compound, space group, system, functional, remark, result
Ni2AlAs, Pmc21, -1% biaxial strain in the (010) plane, PET-OMat-S (machine-learned potential), -, total energy per atom referenced to zero strain 1.489 meV atom⁻¹; average of the two in-plane principal stresses (tension taken as positive) -1.807 GPa
orthorhombic HgGeSe2, Pmn21, -1.2% equibiaxial strain in (001), DFT (PBEsol), -, total energy per atom referenced to zero strain 1.428 meV atom⁻¹; average of the two in-plane principal stresses (tension taken as positive) -0.779 GPa
monoclinic ordered Cd0.25Zn0.75S0.25Te0.75, Pm, -1% equibiaxial strain in (001), Stillinger-Weber (force field), -, total energy per atom referenced to zero strain 1.624 meV atom⁻¹; average of the two in-plane principal stresses (tension taken as positive) -0.974 GPa
ordered W0.5Mo0.5S2, -, "2D sheet, ε_biax = -0.5% in plane", MACE-MPA-0+D3(BJ) (machine-learned potential), -, total energy per atom referenced to zero strain 0.923 meV atom⁻¹; mean in-plane 2D stress (positive = tensile) -1.025 N/m
zinc-blende cadmium(II) telluride, -, +3% equibiaxial strain in (111), DFT (PBE), -, total energy per atom referenced to zero strain 12.06 meV atom⁻¹; average of the two in-plane principal stresses (tension taken as positive) 1.812 GPa
trigonal CSi3, P3m1, +1% equibiaxial strain in (0001), Tersoff (force field), -, total energy per atom referenced to zero strain 1.522 meV atom⁻¹; average of the two in-plane principal stresses (tension taken as positive) 1.693 GPa
tetragonal ordered Cs0.5Rb0.5Os2O6, I-4m2, "(001) biaxial strain, ε∥ = -3%, ε⊥ = 0", MACE-MPA-0 (machine-learned potential), doubtful, total energy per atom referenced to zero strain 23.69 meV atom⁻¹; average of the two in-plane principal stresses (tension taken as positive) -8.838 GPa
monoclinic La2ScLuO6, Pm, "uniaxial [001] strain of +1%, laterally clamped", CHGNet 0.3.0 (machine-learned potential), -, "total energy per atom referenced to zero strain 0.734 meV atom⁻¹; uniaxial stress (+ tensile, − compressive) 1.585 GPa"
HfSiC2, Cm, -2% biaxial strain in the (001) plane, PET-MAD-S 1.6 (machine-learned potential), -, total energy per atom referenced to zero strain 13.65 meV atom⁻¹; average of the two in-plane principal stresses (tension taken as positive) -9.443 GPa
Fe5Co3Pt2, P4/mmm, -2% biaxial strain in the (001) plane, MACE-MPA-0 (machine-learned potential), -, total energy per atom referenced to zero strain 5.260 meV atom⁻¹; average of the two in-plane principal stresses (tension taken as positive) -3.345 GPa
tetragonal barium calcium tungsten oxide, I4/m, "(110) biaxial strain, ε∥ = -4.5%, ε⊥ = 0", DFT (r2SCAN), -, total energy per atom referenced to zero strain 70.50 meV atom⁻¹; average of the two in-plane principal stresses (tension taken as positive) -18.62 GPa
trigonal ordered TaWSe2.5Te1.5, P3m1, +1.5% equibiaxial strain in (0001), rev-vdW-DF2, -, total energy per atom referenced to zero strain 5.568 meV atom⁻¹; average of the two in-plane principal stresses (tension taken as positive) 2.585 GPa